Simulation summary

tetragonal AgAu2InSn2 in P-4m2, #115 by WC (remark: without LO-TO splitting) -> maximum zone-center phonon frequency (no LO-TO splitting) 160 cm-1